First-principles data

Mg2ZrO4 (Imma) by PBEsol => electron effective mass m* 1.13 m_0